Simulation summary

r²SCAN+rVV10//rev-vdW-DF2 gives the reaction Al(acac)(CH3)2* → Al(acac)(CH3)* + CH3* on Co(0001) (acac: acetylacetonate) (remark: this method puts whole depositions too far uphill) a reaction energy (each species adsorbed separately) of -0.50 eV.

RPBE//rev-vdW-DF2 predicts that the loss of one O atom from adsorbed CHCO to the Ru(0001) surface, leaving CHC* and O*, at an oxygen precoverage of 11.8 atoms per nm² (1.02 nm² cell) (remark: not checked against measurements; an adsorbed state may be short-lived) has a reaction energy (each species adsorbed separately) of 1.08 eV.

r²SCAN+rVV10//rev-vdW-DF2 gives the reaction Ti(CH3CH(CH3)O)3(CH3C(CH3)O)* → Ti(CH3CH(CH3)O)3* + CH3C(CH3)O* on Al-terminated γ-TiAl(110) (remark: this method puts whole depositions too far uphill; the slab's lower magnetic state isn't used) a reaction energy (each species adsorbed separately) of 0.16 eV.

optB88-vdW//rev-vdW-DF2 predicts that the reaction Ni(CH3C(O)CHC(CH2)O)(acac)* → Ni(acac)* + CH3C(O)CHC(CH2)O* on Ni/Si-terminated NiSi(111) (acac: acetylacetonate) (remark: this method puts whole depositions too far uphill; close to its periodic image, so may depend on the cell's size) has a reaction energy (each species adsorbed separately) of -0.93 eV.

RPBE//r²SCAN+rVV10 predicts that the etch step *IrF5 + *F → IrF6(g) (the Ir is an adatom, and takes F from the terrace) on Ir(111) with a terrace F density of 3.9 per nm² (1.02 nm² cell) (remark: not checked against measurements) has a reaction energy (to the adsorbed product in its lowest form found) of -0.03 eV.

RPBE//rev-vdW-DF2 gives MoCl2(ads) → MoCl(ads) + Cl(ads) on the Mo(110) surface (remark: this method puts whole depositions too far uphill) a reaction energy (each species adsorbed separately) of 0.11 eV.

rev-vdW-DF2//r²SCAN+rVV10 predicts that the reaction SiMe(NMe2)3 → SiMe(NMe2)2* + NMe2* (SiMe(NMe2)3 = tris(dimethylamino)(methyl)silane) on a-Al2O3 with a surface OH coverage of 7.2 per nm² (1.11 nm² cell) (remark: not checked against measurements; one patch of a glass that a learned potential made; other bonds change too; the slab has a lower form) has a reaction energy (from the separated reactants to the adsorbed products) of -1.08 eV.

r²SCAN+rVV10//rev-vdW-DF2 predicts that the splitting of an adsorbed O2 molecule into 2 O adatoms on Cu(111) (remark: not checked against measurements) has a reaction energy (each species adsorbed separately) of -2.81 eV.